DFT results

According to PBEsol ΔSCF on r2SCAN+rVV10 geometries, a surface C atom (bonded to 3 H, and to S of the adsorbate; 1.0 Å below the adsorbate-free surface's top heavy atom) beside reacted SF4 (split into CH3F3S (with CH3 from the slab, with no bond to the surface) and F (on Si)) on α-cristobalite SiO2(101) surface with 2.4 OSi(CH3)3 and 2.4 OH groups per nm² (surface concentration Γ = 0.61 nm⁻²) (remark: its lab check passed, but had no case like this; one of several forms of this termination; other products may be lower) has a C 1s core-level binding energy (CLBE, from the surface's pre-adsorption vacuum level, aligned to one measured peak) of 290.35 eV. According to r2SCAN ΔSCF on r2SCAN+rVV10 geometries, a C atom (bonded to O and Co; one of 2 alike) of intact adsorbed dicobalt hexacarbonyl tert-butylacetylene on adsorbate-free Ru (0001) facet (surface concentration Γ = 0.63 nm⁻²) (remark: its lab check passed, but had no case like this; partly dissociated, with a bond stretched by over 18%) has an EB(C 1s) (EF = 0, calibrated to one experimental line) of 285.90 eV. At the r2SCAN ΔSCF on r2SCAN+rVV10 geometries level, a C atom (bonded to H and 2 C, and to W of the surface) of intact adsorbed HfCp(NMe2)3 on adsorbate-free W (110) facet (surface concentration Γ = 0.88 nm⁻²) (remark: its lab check passed, but had no case like this; partly dissociated, with a bond stretched by over 18%) shows an EB(C 1s) (EF = 0, calibrated to one experimental line) of 284.09 eV. At the r2SCAN ΔSCF on r2SCAN+rVV10 geometries level, a C atom (bonded to 3 H and C; C-C 1.52 Å) of intact adsorbed GaEt3 on OH-terminated m-ZrO2(-111) (4.5 bridging OH nm⁻²) (surface concentration Γ = 0.75 nm⁻²) (remark: its lab check passed, but had no case like this; a bond of the surface opens) shows a C 1s core-level binding energy (CLBE, from the surface's pre-adsorption vacuum level, aligned to one measured peak) of 289.38 eV. According to PBEsol ΔSCF on r2SCAN+rVV10 geometries, a C atom (in CO; bonded to O, and to Al of the surface) of the adsorbed product of the step CCTBA → CO* + C11H10Co2O5* (CCTBA dissociates at its Co-C bond) on pristine (0001) facet of α-phase Al2O3 (surface concentration Γ = 0.73 nm⁻²) (remark: its lab check passed, but had no case like this; the product may have lower forms; less sure, as electrons probably drifted into a level that the hole pulls down; functionals disagree widely) has a C 1s core-level binding energy (CLBE, from the surface's pre-adsorption vacuum level, aligned to one measured peak) of 293.22 eV. At the HSE06 ΔSCF on r2SCAN+rVV10 geometries level, a C atom (in C12H33HfN4; bonded to 2 H, N and C; C-N 1.48 Å, C-C 1.51 Å) of reacted Hf(NEtMe)4 (turned into C12H33HfN4 (with H from the slab, on O)) on amorphous HfO2 with 6.7 OH per nm² (coverage 0.42 per nm²) (remark: its lab check passed, but had no case like this; one small patch, and a learned potential made the glass; other products may be lower) shows a C 1s core-level binding energy (CLBE, from the surface's pre-adsorption vacuum level, aligned to one measured peak) of 290.46 eV. At the r2SCAN ΔSCF on r2SCAN+rVV10 geometries level, a C atom (in C2H6Al; bonded to 3 H and Al, and to Zn of the surface) of the adsorbed product of the step AlMe3 → AlMe2* + Me* on ZnO(10-10) (wurtzite, clean surface) (surface concentration Γ = 0.75 nm⁻²) (remark: its lab check passed, but had no case like this; the product may have lower forms) shows a C 1s core-level binding energy (CLBE, from the surface's pre-adsorption vacuum level, aligned to one measured peak) of 289.07 eV. At the HSE06 ΔSCF on r2SCAN+rVV10 geometries level, a C atom (in C5H3F6O2; bonded to H and 2 C) of reacted hexafluoroacetylacetone (enol) (turned into C5H3F6O2 (with H from the slab, on Si)) on H-capped Si(110) with H bonded 1:1 to the top-layer Si atoms (surface concentration Γ = 0.80 nm⁻²) (remark: its lab check passed, but had no case like this; other products may be lower) shows a C 1s core-level binding energy (CLBE, from the surface's pre-adsorption vacuum level, aligned to one measured peak) of 289.68 eV. According to r2SCAN ΔSCF on r2SCAN+rVV10 geometries, a C atom (in C11H19O2Ti; bonded to 3 H and C; 4.4 Å above the adsorbate-free surface's top heavy atom; one of 3 alike) of the adsorbed product of the step O-Ti(C5Me5)(OMe)2* + H2O → O-Ti(C5Me5)(OH)(OMe)* + MeOH (earlier: Ti(C5Me5)(OMe)3 binds at O-H and loses OMe as MeOH) on hydroxylated anatase TiO2(001), with 4.7 terminal OH per nm² (coverage 0.78 per nm²) (remark: its lab check passed, but had no case like this; the real surface's full reconstruction is left out; the product may have lower forms) has a C 1s core-level binding energy (CLBE, from the surface's pre-adsorption vacuum level, aligned to one measured peak) of 291.24 eV. At the RPBE ΔSCF on r2SCAN+rVV10 geometries level, a C atom (bonded to 3 H and C; one of 4 alike) of intact adsorbed Hf(NEtMe)4 on adsorbate-free Cu (111) facet (surface concentration Γ = 0.67 nm⁻²) (remark: its lab check passed, but had no case like this; the hole is probably overscreened in this small cell; a charge-transfer final state, so the main line may lie higher) shows an EB(C 1s) (EF = 0, calibrated to one experimental line) of 285.65 eV. At the PBEsol ΔSCF on r2SCAN+rVV10 geometries level, a C atom (in a molecule with no bond to the surface; bonded to 3 H and O) of intact adsorbed Hf(MeCp)2Me(OMe) on (0001) face of beta-Si3N4 bearing 6.0 NH2 and 6.0 NH species per square nanometre (surface concentration Γ = 0.67 nm⁻²) (remark: its lab check passed, but had no case like this) shows a C 1s core-level binding energy (CLBE, from the surface's pre-adsorption vacuum level, aligned to one measured peak) of 290.33 eV. At the RPBE ΔSCF on r2SCAN+rVV10 geometries level, a C atom (bonded to 3 H and Al; one of 2 alike) of intact adsorbed AlMe2(OiPr) on TiN(111) slab capped by a complete layer of NH in place of the next N plane (surface concentration Γ = 1.08 nm⁻²) (remark: its lab check passed, but had no case like this; an idealized termination; the hole is probably overscreened in this small cell) shows an EB(C 1s) (EF = 0, calibrated to one experimental line) of 283.92 eV. At the RPBE ΔSCF on r2SCAN+rVV10 geometries level, a C atom (in C2H5Al; bonded to 3 H and C) of reacted AlEt3 (split into C2H5Al (on Pt) and 2 × C2H5 (on Pt)) on bare Pt(111) (coverage 0.94 per nm²) (remark: its lab check passed, but had no case like this; other products may be lower; a charge-transfer final state, so the main line may lie higher) shows an EB(C 1s) (EF = 0, calibrated to one experimental line) of 284.43 eV.